Formula	Case	Functional	Remark	Result
substitutional C on an O site near the amorphous HfO2/amorphous In3GaZn2O8 interface	depth in a-In3GaZn2O8 = 6.4 Å, relative to interface 2	hybrid DFT (HSE06)	one site in one model; the glass itself may hold the carrier; includes a wider rearrangement of the stack; this method missed its lab check	+6/+4 trap level above the valence band edge of amorphous In3GaZn2O8 2.24 eV
C_O-H complex near the a-Al2O3/a-In3GaZn2O8 interface	depth in a-Al2O3 = 0.3 Å, relative to interface 1	DFT (r2SCAN)	one site in one model; one charge is only metastable; the glass itself may hold the carrier; the passivant doesn't stay bonded at the defect; includes a wider rearrangement of the stack; an unsure charge correction; its depth differs with its charge; the same calculation in HSE06 missed its lab check	+5/+3 trap level above the valence band edge of amorphous In3GaZn2O8 1.91 eV